Calculated properties

Cu5AgO2 in Cm
functional: MACE-MPA-0 (machine-learned potential)
G<sub>Hill</sub>: 20.95 GPa
polycrystalline Young's modulus (Hill): 58.57 GPa
highest Gamma-point phonon wavenumber of the calculated cell: 485.9 cm⁻¹
ν<sub>H</sub>: 0.398
polycrystalline longitudinal elastic wave velocity v<sub>l</sub>: 4.013 km s⁻¹
polycrystalline shear wave velocity: 1.654 km s⁻¹

Zn<sub>2</sub>SeTe in Cm
functional: DFT-LDA
harmonic mean of the directional hole effective masses: 0.168 m_e

HgZn<sub>7</sub>SeTe<sub>7</sub> in Pm, neutral V<sub>Te</sub> defect (site 2 of 7), 32-site supercell, all Δμ = 0 relative to the elemental phases
functional: PET-OMat-S (machine-learned potential)
formation energy: 2.80 eV

Mg3La3Pd2In in P-62m, (10-10) surface, 6.5 Å film
functional: DFT (PBEsol)
DOS within ~0.2 eV of E<sub>F</sub>: 0.889 states/eV per atom

Au<sub>3</sub>SbBi<sub>2</sub>, (100)-oriented film, thickness ≈ 14 Å, indexed as {11-20} in the underlying hexagonal cell, Sn substituted for the outermost Bi
functional: HISS
work function: 4.35 eV

Ca<sub>2</sub>ZnO<sub>3</sub>(100) in Immm, 9.7 Å thick film
functional: LDA+U
surface energy per unit area: 1.68 J/m2

Cr<sub>2</sub>RhN in P-6m2, neutral V<sub>Cr</sub> defect, 36-site supercell, all Δμ = 0 relative to the elemental phases
functional: r²SCAN+rVV10
formation energy: 2.26 eV

Hf<sub>2</sub>B<sub>3</sub>(100) in Cmcm, 5.2 Å thick film
functional: r2SCAN meta-GGA
calculated energy band gap: 0.00 eV

Mg<sub>2</sub>Hf<sub>2</sub>Ti(110) in I4/mmm, 4.2 Å thick film
functional: r²SCAN+SOC
remark: doubtful: it includes the strain energy of another functional's geometry
surface energy per unit area: 1.45 J/m2

InAlO<sub>3</sub> in R3, neutral H<sub>i</sub> defect, cell size N<sub>atoms</sub> = 40
functional: r2SCAN meta-GGA
displacement d<sub>max</sub> of the most displaced host atom: 0.501 Å

RbAgZnSe2 in C2/m, Mg substituting for Zn, 1 in 6
functional: r2SCAN meta-GGA
unit cell dimension a: 6.069 Å
b: 14.07 Å
c lattice constant: 6.590 Å
⟨d<sub>NN</sub>⟩ (dopant site, 4-fold coordination): 2.582 Å
ΔV/V (per-atom volumes): 0.441 %

Au2Bi3 in P63/mmc, (0001) surface, 13.3 Å film
functional: HSE06 hybrid DFT
remark: doubtful
DOS within ~0.2 eV of E<sub>F</sub>: 0.538 states/eV per atom

HfZrS<sub>2</sub>Se<sub>2</sub> in P3m1, Cl<sub>S</sub> defect (site 3 of 4), substitution level 1/12
functional: r²SCAN+D3(BJ)
unit cell dimension a: 3.703 Å
c lattice constant: 24.19 Å
⟨d<sub>NN</sub>⟩ (dopant site, 3-fold coordination): 2.720 Å
ΔV/V (per-atom volumes): -0.013 %

LaPd<sub>8</sub>Ni<sub>4</sub> in I4/mmm, neutral N<sub>i</sub> defect, cell size N<sub>atoms</sub> = 26
functional: r2SCAN meta-GGA
displacement d<sub>max</sub> of the most displaced host atom: 0.206 Å

Be<sub>2</sub>FeRuSi<sub>2</sub> in Amm2
functional: RPA@r²SCAN
energy of mixing ΔE<sub>mix</sub> (reference states: BeRuSi and BeFeSi, both in space group I4mm): 28.82 meV per atom

Hf<sub>5</sub>In<sub>3</sub>(110) in P4/mmm, 6.5 Å thick film
functional: DFT (PBEsol)
calculated energy band gap: 0.00 eV

La<sub>2</sub>STe<sub>2</sub> in Cmc2<sub>1</sub>
functional: r2SCAN meta-GGA
heat of formation: -2.09 eV atom⁻¹

InSb<sub>5</sub>Te<sub>9</sub> in P3m1, Si<sub>Sb</sub> defect (site 4 of 5), x_Si = 6.67%
functional: DFT-LDA
remark: doubtful: the moment doesn't fit the electron count, so bands are partly filled on this k-mesh
total spin moment m<sub>s</sub> of the cell: 0.502 Bohr magnetons
maximum atom-resolved spin moment: 0.067 Bohr magnetons

Ca3PClI2 in P4/mmm
functional: PBEsol+D3(BJ)
mean atomic volume: 29.3 Å^3/atom

Mg<sub>3</sub>Ga(11-20) in P-6m2, 7.9 Å thick film
functional: OFR2
remark: doubtful: it includes the strain energy of another functional's geometry
surface energy per unit area: 0.71 J/m2

SrRuFeO6 in P312, (11-20) surface, 5.0 Å film
functional: PBEsol+SOC
E<sub>vac</sub> − E<sub>VBM</sub>: 5.59 eV

NbMoPd<sub>4</sub> in Pmmm
functional: PET-MAD-S 1.6 (machine-learned potential)
lowest zone-center optical phonon frequency (negative if imaginary): 80.29 cm⁻¹

Al<sub>2</sub>Co<sub>2</sub>Ni<sub>2</sub>CuAg in Cmmm
functional: HSE06 hybrid DFT
calculated energy band gap: 0.00 eV

Pb<sub>2</sub>AuI<sub>7</sub> in P-1, neutral V<sub>I</sub> defect (site 4 of 4), 30-site supercell, all Δμ = 0 relative to the elemental phases
functional: DFT (PBEsol)
formation energy: 1.31 eV

silicon monotelluride (SiTe) in Cmc2<sub>1</sub>
functional: HISS+SOC
calculated energy band gap: 1.21 eV
experimental value: SiTe (amorphous): optical gap 1.24 eV (mobility edge to mobility edge transition, pump-probe reflectivity)

ScRhAs(10-10) in P-62m, 11.4 Å thick film
functional: HSE06 hybrid DFT
remark: doubtful: it includes the strain energy of another functional's geometry
surface energy per unit area: 1.67 J/m2

Zr4O in Pm-3m, S substituting for O, 1 in 7
functional: r2SCAN meta-GGA
DOS within ~0.4 eV of E<sub>F</sub>: 0.742 states/eV per atom

WMo<sub>4</sub>Rh<sub>5</sub> in P4/mmm, Hf<sub>Mo</sub> defect (site 2 of 2), x_Hf = 25%
functional: r2SCAN meta-GGA
remark: doubtful
c lattice constant: 19.42 Å

Pd<sub>4</sub>Ni<sub>2</sub>Ge<sub>2</sub>Si in Amm2, neutral Pd<sub>Si</sub> defect, 36-site supercell, all Δμ = 0 relative to the elemental phases
functional: optB86b-vdW
remark: doubtful: it includes the strain energy of another functional's geometry
formation energy: 3.87 eV

Ga7P4As3 in Cm, neutral Ga vacancy (site 6 of 7), 42-atom cell
functional: HSE06 hybrid DFT
remark: doubtful: the moment doesn't fit the electron count, so bands are partly filled on this k-mesh
calculated largest E<sub>g</sub> near the Fermi energy: 0.937 eV
calculated E<sub>LUMO</sub> − E<sub>HOMO</sub>: 0.000 eV
total spin moment m<sub>s</sub> of the cell: 1.5 Bohr magnetons
maximum atom-resolved spin moment: 0.340 Bohr magnetons

MgTa<sub>2</sub>N<sub>4</sub> in Cmcm, C<sub>N</sub> defect (next to 2 Mg and 2 Ta), substitution level 1/24
functional: DD-r²SCANH
calculated largest E<sub>g</sub> near the Fermi energy: 1.048 eV
calculated E<sub>LUMO</sub> − E<sub>HOMO</sub>: 1.048 eV
total spin moment m<sub>s</sub> of the cell: 1 Bohr magnetons
maximum atom-resolved spin moment: 0.333 Bohr magnetons

IrSnTe<sub>4</sub> in C2/m
functional: optB88-vdW
remark: doubtful: it includes the strain energy of another functional's geometry
heat of formation: -0.09 eV atom⁻¹